Calculated properties

An O atom (bonded to 2 In and 1 Ga; 3.03 Å from the defect) at interstitial H (charge -1; as H on metal; nearest metals In at 1.9 Å, In at 1.9 Å, Ga at 3.2 Å, Ga at 3.2 Å and Zn at 3.3 Å) in amorphous InGaZnO4 of low density (4.75 g/cm³) was studied in LAK on r2SCAN geometries (remark: such values missed their lab check; a learned potential made the glass; usually not the lowest form at this charge; includes a lasting rearrangement of the glass), where its quadrupole coupling C_Q of ¹⁷O equals 3.96 MHz.